Calculated properties

At the HSE06 level, Cs2HgSe2 [#139] shows a formation energy of -1.01 eV per atom.
At the r²SCAN+rVV10 level, Cu2GeTe3 [#44] shows a formation energy of -0.10 eV per atom. As measured, Cu2GeTe3 (phase not stated) has a formation enthalpy of -92 kJ/mol, or -0.159 eV/atom (298 K, EMF).
According to r2SCAN, TlAs [F-43m] has a formation energy of 0.06 eV per atom.
At the r2SCAN level, TiP [#194] shows a formation energy of -1.31 eV per atom. In the lab, TiP (P63/mmc) shows a formation enthalpy of -283 kJ/mol, or -1.47 eV/atom (hexagonal, 298 K).